DFT results

At the GGA-PBEsol level, Sr2HfZrO6 [Fm-3m] shows a volume of 14 Å³ per atom. According to GGA-PBE, rhombohedral Fe3TeO6 [No. 146] has a volume of 11 Å³ per atom. According to HSE, tetragonal SiGe3 [No. 115] has a calculated smallest direct gap of 1.251 eV. According to r²SCAN, tetragonal HfGe3O8 [No. 111] has a volume of 10 Å³ per atom.